A Ga atom (bonded to 4 O; 3.18 Å from the defect) at interstitial H (charge -1; as a hydroxyl; nearest metals Zn at 2.1 Å, Ga at 2.3 Å, Ga at 2.5 Å, In at 2.9 Å and In at 3.2 Å) in amorphous InGaZnO₄ quenched at 270 K/ps was studied in LAK on r2SCAN geometries (remark: such values missed their lab check; a learned potential made the glass; metals trap two of the electrons, and in HSE06 such forms are almost never as stable as charge +1; includes a lasting rearrangement of the glass), where its C_Q(⁷¹Ga) equals 20.5 MHz.
A Ga atom (bonded to 4 O at 1.81 to 1.89 Å) (the lower in coupling of 2 such) in a-In–Ga–Zn–O with cation ratio In:Ga:Zn = 1:3:2 (sample 7, generated by quenching, no defect introduced) was studied in r2SCAN with semicore states (remark: such values missed their lab check; a learned potential made the glass), where its C_Q(⁷¹Ga) equals -7.4 MHz.